First-principles data

Within r2SCAN with half a core hole, an O atom (neighbours Zn at 1.89 Å (which has 4 O), Zn at 1.97 Å (5 O), In at 2.09 Å (6 O)) in InGaZnO4 (amorphous, quench rate = 270 K/ps) (defect-free, quenched sample 2, 1 eV broadening, energy scale calibrated to ZnO's measured peak) (remark: not checked against measurements; a learned potential made the glass) is found to have a peak cross-section of the O K-edge absorption (1st of 3 peaks) of 0.91 Mb, a peak cross-section of the O K-edge absorption (2nd of 3 peaks) of 1.02 Mb and a peak cross-section of the O K-edge absorption (3rd of 3 peaks) of 0.48 Mb.
An O atom (neighbours Ga at 1.84 Å (which has 4 O), Ga at 1.90 Å (5 O), Ga at 1.91 Å (5 O)) in amorphous form of Ga2O3 (defect-free, quenched sample 1, 1 eV broadening, energy scale calibrated to ZnO's measured peak) was studied in r2SCAN with a full core hole (remark: not checked against measurements; a learned potential made the glass), where its peak cross-section of the O K-edge absorption (1st of 4 peaks) equals 1.17 Mb, its peak cross-section of the O K-edge absorption (2nd of 4 peaks) equals 1.12 Mb, its peak cross-section of the O K-edge absorption (3rd of 4 peaks) equals 0.66 Mb and its peak cross-section of the O K-edge absorption (4th of 4 peaks) equals 0.37 Mb.
An O atom (neighbours Zn at 1.97 Å (which has 4 O), In at 2.13 Å (5 O), In at 2.22 Å (4 O), In at 2.35 Å (6 O); 2.66 Å from the defect) at an O vacancy (charge 0; the missing O was bonded to 3 In and 1 Ga; nearest metals In at 2.0 Å, In at 2.1 Å, In at 2.3 Å, Ga at 2.6 Å and In at 3.5 Å) in amorphous InGaZnO_x (In/Ga/Zn molar ratio 5/1/3) (1 eV broadening, energy scale calibrated to ZnO's measured peak) was studied in r2SCAN with a full core hole (remark: not checked against measurements; a learned potential made the glass; it may ionize in a larger cell), where its peak cross-section of the O K-edge absorption (1st of 2 peaks) equals 0.90 Mb and its peak cross-section of the O K-edge absorption (2nd of 2 peaks) equals 0.90 Mb.
Within r2SCAN with a full core hole, an O atom (neighbours Zn at 2.00 Å (which has 3 O), In at 2.09 Å (5 O), Zn at 2.17 Å (5 O), Zn at 2.19 Å (4 O); 2.9 Å from the defect) at an O vacancy (charge 0; the missing O was bonded to 2 In and 2 Zn; nearest metals In at 1.6 Å, Zn at 1.8 Å, Zn at 2.1 Å, In at 2.3 Å and Ga at 3.7 Å) in amorphous InGaZnO_x (In/Ga/Zn molar ratio 5/1/6) (1 eV broadening, energy scale calibrated to ZnO's measured peak) (remark: not checked against measurements; a learned potential made the glass) is found to have a peak cross-section of the O K-edge absorption (1st of 5 peaks) of 0.75 Mb, a peak cross-section of the O K-edge absorption (2nd of 5 peaks) of 0.92 Mb, a peak cross-section of the O K-edge absorption (3rd of 5 peaks) of 0.63 Mb, a peak cross-section of the O K-edge absorption (4th of 5 peaks) of 0.36 Mb and a peak cross-section of the O K-edge absorption (5th of 5 peaks) of 0.43 Mb.